formula & space group & system & functional & remark & E$_f$ [eV per atom] & experiment \\
\hline
La$_4$ScIn$_3$O$_{12}$ & P$\bar{1}$ & - & DFT-PBEsol & - & -2.9 & - \\
GaS (gallium(II) sulfide) & Pnnm & - & WC & doubtful: it includes the strain energy of another functional's geometry & -0.6 & GaS (P63/mmc): formation enthalpy = -196 kJ/mol, or -1.02 eV/atom \\
zinc-blende boron nitride & - & - & r²SCAN+rVV10 & doubtful: it includes the strain energy of another functional's geometry & -1.4 & formation enthalpy = -266.1 kJ/mol, or -1.379 eV/atom (cubic (c-BN), 298 K) \\
Sc3AlO6 & R3 & - & PBE+rVV10L & doubtful: it includes the strain energy of another functional's geometry & -3.4 & - \\
GaAsP$_2$ & Cm & 2D slab, 1 monolayer & PBE+D3(BJ) & - & 0.1 & - \\
GaAlNP & Pmm2 & - & MACE-MPA-0 (machine-learned potential) & - & -0.5 & - \\
Cd$_3$GeS$_4$ & R3m & - & DFT-PBEsol & - & -0.5 & - \\
ordered W$_{0.5}$Mo$_{0.5}$SSe & Pm & - & rev-vdW-DF2 & - & -0.8 & - \\
CoNiBr$_4$ & C2/m & - & DFT-PBE & doubtful: it includes the strain energy of another functional's geometry & -0.5 & - \\
CdBi2O6 & Pmn21 & - & MACE-MPA-0+D3(BJ) (machine-learned potential) & - & -1.0 & - \\
WSeS (tungsten sulfoselenide) & - & 2D slab & PET-OMAD-S+D3(BJ) (machine-learned potential) & - & -0.6 & - \\
ordered In$_{0.25}$Ga$_{0.5}$Al$_{0.25}$Sb$_{0.25}$As$_{0.75}$ & Cm & - & DFT (LDA) & - & -0.3 & - \\